Crystal  Space group  Case  Functional  Remark  Result
Mn<sub>2</sub>SeTe  P2/m, #10  -1.5% [001] uniaxial strain  rSCAN  -  highest spin moment of any atom 4.259 μB
nickel thallium sulfide (Ni<sub>2</sub>TlS<sub>2</sub>)  I4/mmm, #139  -  PBEsol  -  N(E) within ~0.2 eV of E<sub>F</sub> 0.937 states/eV per atom
Na2Ga2SSe3  P3m1  -  LDA  doubtful: it includes the strain energy of another functional's geometry  formation energy from the elements -0.12 eV atom⁻¹
GeO<sub>3</sub>Sn  Pm-3m, #221  -  PET-OMAD-S (machine-learned potential)  -  polycrystalline P-wave velocity 6.480 km/s; aggregate shear-wave velocity V<sub>S</sub> 3.336 km/s; Debye temperature (elastic) 474.4 K
M'-DyO<sub>4</sub>Ta  -  -2% [010] uniaxial strain  PBEsol  not the ground state  longest Ta bond length in the first coordination shell 2.187 Å; average Poisson strain 0.492 %
AsGaIn<sub>3</sub>N<sub>3</sub>  Amm2, #38  shear strain of +1.5% between the [001] and [100] directions  PBEsol  -  E<sub>strain</sub> 0.642 meV per atom; τ 0.801 GPa
AlAs<sub>2</sub>Cl<sub>2</sub>Nb  P2/m, #10  with the lattice vectors of AlNbAs<sub>2</sub>Br<sub>2</sub>  r²SCAN+D3(BJ)  -  average nearest-neighbour interatomic distance 2.535 Å; avg. NN distance at the Cl site (3 neighbors) 2.596 Å
cesium sodium copper selenide (CsNa<sub>2</sub>CuSe<sub>2</sub>)  P4mm, #99  -  PBEsol  -  formation energy from the elements -0.51 eV atom⁻¹
Ge<sub>2</sub>O<sub>8</sub>SiSn  C2/m, #12  (001) in-plane biaxial strain of -1%  r²SCAN  -  electron effective mass m* 0.29 m0
cobalt palladium silicide (CoPdSi<sub>2</sub>)  P2<sub>1</sub>, #4  (001) in-plane biaxial strain of +1%  PBEsol  -  volume per atom 12.3 Å³ per atom
β-BrCu  P6<sub>3</sub>mc, #186  -  SevenNet-l3i5 (machine-learned potential)  -  VRH shear modulus G 9.73 GPa; Young's modulus (Voigt–Reuss–Hill average) 27.27 GPa; elastic stiffness coefficient c<sub>11</sub> 59.59 GPa; elastic stiffness coefficient c<sub>12</sub> 42.56 GPa; elastic stiffness coefficient c<sub>13</sub> 35.53 GPa; elastic stiffness coefficient c<sub>33</sub> 68.00 GPa
C<sub>2</sub>GeSn  Cm, #8  (001) in-plane biaxial strain of -0.5%  HSE06@PBE  -  theoretical minimum direct band gap 2.867 eV
cadmium zinc telluride (CdZnTe<sub>2</sub>)  R3m, #160  shear strain of +3.38% between the [1-100] and [11-20] directions  HSE06@PBE  -  theoretical band gap E<sub>g</sub> 1.44 eV
MgZnO2  Pmmn  +3.6% uniaxial strain along [001], other dimensions held  PBE  -  E<sub>strain</sub> 10.31 meV per atom; uniaxial normal stress (compression negative) 9.265 GPa; hole effective mass (harmonic mean over directions) 1.311 m0
AlGaN2  P3m1  -  MACE-MPA-0+D3(BJ) (machine-learned potential)  -  B<sub>0</sub> 178 GPa
mercury zinc telluride (Hg<sub>2</sub>ZnTe<sub>3</sub>)  Imm2, #44  (010) in-plane biaxial strain of +1.5%  r²SCAN  without LO-TO splitting  highest optical phonon frequency at Γ 167 cm⁻¹